Computed values

At the PBE0-D3(BJ)//ωB97X-D3(BJ) level, the gas-phase silylation CoCp(CO)2 + SiH4 → Co(SiH3)(CO)2 + CpH (remark: not checked against measurements; a ground state's spin is unsure) shows a molar reaction enthalpy Δ_rH at T = 298 K of 175.0 kJ mol⁻¹. At the ωB97M(2)//PBE0-D3(BJ) level, the gas-phase reaction SbH2(iBu) → SbH2 + iBu shows a bond dissociation enthalpy at 298 K of 235.1 kJ mol⁻¹. At the r2SCAN on r2SCAN+rVV10 geometries level, free-standing HfO2(111) (rhombohedral R3 parent phase, thickness of 5 cation layers) (indexed on a 5.1 × 5.1 × 5.1 Å cell, in-plane lattice relaxed, with areas as cut, bare, faces named by its polarization as cut) (remark: not checked against measurements; the film left that phase as it relaxed, and what it became depends on the search) shows a slab energy in excess of the bulk crystal divided by the total area of both surfaces of 0.993 J m⁻², an energy above the bulk monoclinic (P21/c) polymorph of 476.7 meV per cation and a vacuum level offset ΔE_vac (positive polar face minus negative polar face) of -2.41 eV. According to rev-vdW-DF2 on r2SCAN+rVV10 geometries, the reaction Si-H + HF → Si-F + H2 of one molecule with one Si-H bond in amorphous SiC:H dielectric whose H atomic fraction is 42% (represented by Si40C44H60) (one site selected as typical, initial bond length 1.51 Å, attacked Si linked to 1 H and 3 C, leaving-group H to 1 Si) (remark: the same calculation in r2SCAN+rVV10 missed its lab check on reaction energies; the glass is a bond-switching model) has a ΔE_rxn (vs. free molecule + empty glass, by-product removed to the gas phase, negative = favourable) of -1.29 eV. According to transition-state theory on r2SCAN+rVV10, trichloro(cyclopentadienyl)hafnium adsorbed on a full inhibitor layer of bis(dimethylamino)dimethylsilane (bound by SiMe2(NMe2)2 + H* → SiC4H12N* + C2H7N; 2.1 per nm²) on a-SiO2 with a surface OH coverage of 4.1 per nm² (lateral cell area: 1.45 nm²) (remark: not checked against measurements; one patch of a glass that a learned potential made; the slab has a lower form; with estimated vibrations) has an Arrhenius E_a for molecular desorption at 250 °C of 0.65 eV, a log10(A_des / s⁻¹) for molecular desorption at 250 °C of 17.8, a log10 of the rate coefficient for molecular desorption in s⁻¹ at 150 °C of 10.0, a log10 of the rate coefficient for molecular desorption in s⁻¹ at 250 °C of 11.5 and a log10 of the rate coefficient for molecular desorption in s⁻¹ at 350 °C of 12.5. At the RPBE level, hcp-Ru STGB (10-12)[1-210] with Ni solute (area per solute atom of 0.69 nm²) (remark: only its sign in r2SCAN was checked against measurements) shows a change in ideal work of separation per segregant atom, Rice-Wang thermodynamic model, segregant remaining at its as-fractured site (negative if embrittling) of 0.03 eV. At the r²SCAN level, calcium-doped wurtzite ZnO (8.33% of cation sites) ((0001) film, ε_xx = ε_yy = -2%, single SQS cell (Zn44Ca4O48), single ferroelectric domain) (remark: the same calculation in r2SCAN+rVV10 missed its lab check) shows an effective piezoelectric coefficient d33,f of a clamped film along the film normal of 4.85 pm/V. According to LDA on r2SCAN+rVV10 geometries, an unsupported (001) nanosheet comprising 2 cationic layers of orthorhombic Pca21-Hf0.5Zr0.5O2 (polar c axis, alternating Hf and Zr planes, relaxed in-plane lattice parameters, as-cut areas used, clean surfaces labeled by the as-cut polarization) (remark: not checked against measurements; the film left that phase as it relaxed, and what it became depends on the search) has a slab energy in excess of the bulk crystal divided by the total area of both surfaces of 0.986 J m⁻², an energy above the bulk monoclinic (P21/c) polymorph of 857.3 meV per cation and a vacuum level offset ΔE_vac (positive polar face minus negative polar face) of 0.00 eV. At the ωB97X-D3(BJ) level, gaseous Sc(OH)2⁺ (singlet, cation of: dihydroxoscandium) shows a Hirshfeld charge of the scandium atom of 1.29 e and a q_Hirshfeld per OH ligand of -0.14 e. According to LAK on r2SCAN geometries, an O atom (neighbours Zn at 2.03 Å (which has 4 O), In at 2.05 Å (4 O), In at 2.10 Å (5 O); 2.81 Å from the defect) at an O vacancy holding one H (charge +1; as H on metal; the missing O was bonded to 3 In and 1 Ga; nearest metals Ga at 1.9 Å, In at 2.3 Å, In at 2.4 Å, In at 2.5 Å and In at 3.0 Å) in low-density a-InGaZnO4 model with ρ = 5.53 g·cm⁻³ (remark: such values missed their lab check; a learned potential made the glass) has a ¹⁷O QCC (C_Q) of 6.29 MHz and an electric field gradient asymmetry parameter of 0.35. At the ωB97M-V/C-PCM//B3LYP-D4 with no outer waters and a literature proton hydration energy level, the aqueous equilibrium [Bi(OH)3] + H2O ⇌ [Bi(OH)4]⁻ + H⁺ (remark: the same calculation in ωB97M-V/SMD missed its lab check) shows a −log₁₀ K_a (T = 25 °C) of 14.9. According to TASK on r2SCAN geometries, Si3Ge (P-4m2) doped with boron to 1.9×10²⁰ cm⁻³ (1.56% of the germanium sites) (non-SOC calculation, ordered alloy host at its undoped r2SCAN lattice constants, periodic neutral impurity array) (remark: the same calculation in HSE06 missed its lab check) has a theoretical energy gap change of the dopant-free host with an equal number of holes in a homogeneous neutralizing background of 0.004 eV, a hole optical mass in the jellium-doped pure host at equal carrier density of 0.287 m₀ and an unscreened plasma energy E_p of the host crystal with the same hole density compensated by jellium instead of dopant ions of 0.952 eV. At the r2SCAN+rVV10 level, non-polar orthorhombic (Pbcn) Hf0.5Zr0.5O2 with Ti on 12.5% of the cation sites (stress-free, one quasi-random Hf14Zr14Ti4O64 cell) shows a Ti effective coordination number of 5.6, an average length of bonds to Ti of 1.964 Å, a Hf effective coordination number of 5.8, an average length of bonds to Hf of 2.077 Å, a Zr effective coordination number of 5.8 and an average length of bonds to Zr of 2.094 Å. At the LAK on r2SCAN geometries level, a Zn atom (bonded to 4 O; 3.49 Å from the defect) at an O vacancy holding one H (charge -1; as H on metal; the missing O was bonded to 3 In; nearest metals In at 1.4 Å, In at 2.1 Å, In at 2.3 Å, Zn at 2.9 Å and Zn at 3.3 Å) in amorphous oxide with a metal composition of In:Ga:Zn = 4:2:3 (remark: such values missed their lab check; a learned potential made the glass; it may ionize in a larger cell; metals trap two of the electrons, and in HSE06 such forms are almost never as stable as charge +1) shows an electric quadrupole interaction constant C_Q(⁶⁷Zn) of -29.8 MHz. At the r2SCAN+rVV10 level, wurtzite Al0.67Sc0.33N with La on 8.33% of the cation sites ((0001) film at -1% biaxial strain, one quasi-random Al28Sc16La4N48 cell, lowest unconstrained path found for polarization reversal in 48 formula units) shows a V/N_cation at the transition state of 24.74 Å3, a c/a ratio at the transition state of 1.596 and a theoretical bandgap (at the transition state) of 2.72 eV. According to r2SCAN + harmonic transition-state theory, S_i diffusion in cubic Pd (palladium) (Fm-3m, no. 225) (exposed to H2S and H2 at 1 bar each, extrapolated from infinite dilution, ignoring compound formation) (remark: not checked against measurements; run without spin, though r2SCAN would give the crystal moments) has a log₁₀[Φ/(atoms m⁻¹ s⁻¹)] at 100 °C of 0.6, a log₁₀[Φ/(atoms m⁻¹ s⁻¹)] at 400 °C of 9.2 and a log₁₀[Φ/(atoms m⁻¹ s⁻¹)] at 800 °C of 13.2. At the optB88-vdW//r2SCAN+rVV10 level, the reaction SiMe3(NMe2) → C5H14NSi* + H* (by C-H scission; SiMe3(NMe2) = (dimethylamino)trimethylsilane) on bare W(110) slab (lateral cell area: 1.13 nm²) (remark: not checked against measurements) shows an E(adsorbed products) − E(separated reactants), with the surface annealed of -2.03 eV. At the HSE06 on r2SCAN geometries level, an O atom (bonded to 1 In, 1 Ga and 1 Zn at 1.82 to 2.11 Å) in amorphous oxide with a metal composition of In:Ga:Zn = 2:1:1 (melt-quench model no. 1, without defects) (remark: such values missed their lab check; a learned potential made the glass) shows a ¹⁷O QCC (C_Q) of 2.35 MHz. According to RPBE, a substitutional yttrium atom (Y_Cu) in fcc copper (remark: the same calculation in PBEsol missed its lab check) has a relaxation volume of 17.9 Å3, a biaxial strain coefficient of the formation energy, (111) plane, tensile strain positive of -181 meV/% and a ∂E_form/∂ε for [100] uniaxial loading with free lateral relaxation, tensile strain positive of -26 meV/%. At the HSE06 on r2SCAN geometries level, a Zn atom (bonded to 4 O; 2.94 Å from the defect) at an O vacancy holding one H (charge +1; as H on metal; the missing O was bonded to 2 Ga and 2 Zn; nearest metals Ga at 1.8 Å, Zn at 2.0 Å, Ga at 2.5 Å, Zn at 2.7 Å and Zn at 2.9 Å) in amorphous gallium zinc oxide with an atomic Ga:Zn ratio of 1:1 (remark: such values missed their lab check; a learned potential made the glass; the sign means little, as η is near 1) shows an electric quadrupole interaction constant C_Q(⁶⁷Zn) of -31.7 MHz. According to r2SCAN+rVV10, zinc-substituted bulk Al0.67Sc0.33N in the graphite-like hexagonal phase (sheets held planar, 6.25% of cations substituted, compensated by removing 2.08% of the nitrogen) (no applied stress, one SQS realization with cell contents Al29Sc16Zn3N47) (remark: not checked against measurements) has an a-axis lattice parameter of 3.446 Å and a cell length c of 4.285 Å. At the transition-state theory on RPBE//r2SCAN+rVV10 level, the reaction Ga(CH3)3(g) + H* → Ga(CH3)2* + CH4(g) (exchange with a surface group; the molecule's C atom bonds to the surface group's H atom, and the rest of the molecule stays on the surface) at a surface N adatom on 2×2-reconstructed AlN(0001) surface with N adatoms and H coverage (1.00 nm² slab cell) (remark: not checked against measurements; a higher saddle may lie on the way) shows a log10 of the reaction rate per free site in s⁻¹ from the gas at 1 Torr and 1100 °C of -4.7, a log10 of the reaction rate per free site in s⁻¹ from the gas at 1 Torr and 1350 °C of -3.8 and a log10 of the reaction rate per free site in s⁻¹ from the gas at 1 Torr and 1600 °C of -3.1. According to PBEsol on r2SCAN geometries, vacancy-mediated molybdenum diffusion in hexagonal WC (tungsten monocarbide) (P-6m2, no. 187) (substitutional on the W site, paired with V_W) (remark: not checked against measurements) has a vacancy–solute binding energy, positive for attraction of 0.04 eV. At the HSE level, the nitrogen-vacancy pair (N_O–V_Ga) in monoclinic gallia (charge +3, spin 1/2, on the Ga site with 4 O at a mean 1.84 Å and the O site with 3 Ga at a mean 1.91 Å, about Cs symmetry, nucleus: O with 1 N at 1.33 Å and 1 Ga at 1.98 Å, 1.33 Å from the atom with the most spin, mean of 2 alike) shows a smallest-magnitude principal value of the ¹⁷O hyperfine tensor of 1.35 MHz, a ¹⁷O principal hyperfine coupling constant (middle by magnitude) of 5.66 MHz, a ¹⁷O principal hyperfine coupling constant (largest in magnitude) of -86.9 MHz and a core contribution to the ¹⁷O Fermi contact term of 22.3 MHz.